Simulation summary

## CaNiAuSi2 (I-4m2)
DFT-LDA results
density of states N(E) averaged over approximately E_F ± 0.2 eV: 0.519 states/eV per atom

## BaPt2Cu4 (I4/mmm)
MACE-MPA-0 (machine-learned potential) results
lowest q = 0 optical phonon frequency ν_opt (minus sign if imaginary): 67.07 1/cm

## Ge6SiC (R3m), [0001] axis strained uniaxially by +0.5%
r²SCAN results
mean lateral strain ε_lat: -0.085 %

## Be2Zn2TeSe3 (Pm), +2% biaxial strain in the (100) plane
PET-MAD-S 1.6 (machine-learned potential) results
strain energy: 7.109 meV/atom
average in-plane stress (tensile positive): 2.598 GPa

## BiScSb2S6 (R3m)
rVV10 results
direction-averaged hole mass m_h (harmonic mean): 0.837 mₑ

## KNaTa2O6 (Fm-3m)
LMBJ results
remark: doubtful
direction-averaged hole mass m_h (harmonic mean): 1.832 mₑ

## MgGeSe2 (P-3m1)
optB88-vdW results
CBM effective mass: 0.14 mₑ

## HfTiS3Se (Cm)
r2SCAN+D3(BJ) results
mean bond length between the Ti site and its 6 nearest neighbours: 2.502 Å